{"formula": "Nb3W3Mo2", "sg": "Immm", "case": "(100) surface, 9.0 Å film", "xc": "HSE12", "work function [eV]": 4.7}
{"formula": "LaAg2Zn", "case": "(11-20) film, about 11 Å thick (on the ordered crystal's own axes), with Au for the outermost Ag", "xc": "BEEF-vdW", "work function [eV]": 3.8}
{"formula": "Co3Ru2", "case": "film with its surfaces parallel to the (100) planes, ~11 Å thick ({211} of the parent cubic lattice), outermost Ru replaced by Fe", "xc": "HSE", "remark": "doubtful", "work function [eV]": 4.5}
{"formula": "tetragonal SnNbHf(1 0 0) slab", "sg": "I4/mmm", "case": "6.0 Å thick film", "xc": "HSE", "work function [eV]": 4.3}